First-principles data

[HSE] Bi2TiO5 (Cmc2_1, #36): formation energy from the elements = -1.92 eV per atom